DFT results

Task: estimate the r²SCAN result for GaCdAsSe (space group R3m).
Answer: calculated minimum direct band gap 0.600 eV